Computed values

ordered Cd0.5Zn0.5Se in R3m was studied in DFT (PBEsol), where its bulk modulus equals 57 GPa.